Simulation summary

amorphous Ge17Sb39Te44 / r2SCAN with HSE06's shift (remark: a learned potential made the glass; this method failed a lab check: Tauc gap, between like materials) / theoretical optical band gap Eg from the Tauc plot: 0.315 eV
amorphous La0.4O0.6, Sb at the La position, mean over sites, Fermi level at the valence band's top, against rhombohedral Sb and double hcp La / r²SCAN (remark: the same calculation in HSE06 failed its lab check; a learned potential made the glass) / defect formation energy (q = +2): 2.10 eV / defect formation energy (q = +1): 4.57 eV / defect formation energy (q = 0): 5.37 eV / defect formation energy (q = -1): 8.54 eV
amorphous In2O3/SiO2-doped ZnO (17 mol% In2O3 and 5.8 mol% SiO2) / r2SCAN+rVV10 (remark: a learned potential made the glass; this method failed its lab check; its conductivities tend to be low) / AF thermal conductivity at 300 K: 0.730 W/m-K / thermal diffusivity (300 K): 0.278 mm²/s
amorphous Ge26Sb43Te31 / r2SCAN+rVV10 (remark: a learned potential made the glass; this method failed its lab check; its conductivities tend to be low) / κAF at 100 K: 0.155 W/m-K / κAF at 150 K: 0.161 W/m-K / κAF at 200 K: 0.164 W/m-K / κAF at 250 K: 0.165 W/m-K / κAF at 400 K: 0.166 W/m-K / κAF at 500 K: 0.166 W/m-K
amorphous Ge40Sb9Te51 / r2SCAN+rVV10 (remark: a learned potential made the glass; its conductivities tend to be high) / minimum thermal conductivity at 300 K (Cahill-Pohl model): 0.30 W/m-K / high-temperature minimum thermal conductivity (Cahill model): 0.30 W/m-K / compressional wave velocity: 2.59 km/s / shear wave speed: 1.41 km/s
amorphous Ge21Se79 / r2SCAN+rVV10 (remark: a learned potential made the glass) / average Ge Born effective charge Z*: 2.36 e / average Se Born effective charge Z*: -0.63 e
amorphous Ge7Sb27Te66 / r2SCAN+rVV10 (remark: a learned potential made the glass; this method failed its lab check; its conductivities tend to be low) / κAF at 600 K: 0.155 W/m-K
amorphous Zr0.1818Al0.1818O0.6364, C at an interstitial site, mean of the individual site values / HSE (remark: this method missed its lab check; a learned potential made the glass) / vertical transition level (+3 → +4) relative to the valence band maximum: 0.76 eV / vertical CTL (+3 → +4) depth from the CBM: 4.47 eV / vertical transition level (+1 → +2) relative to the valence band maximum: 1.76 eV / vertical CTL (+1 → +2) depth from the CBM: 3.51 eV / vertical transition level (+1 → 0) relative to the valence band maximum: 4.73 eV / vertical CTL (+1 → 0) depth from the CBM: 0.54 eV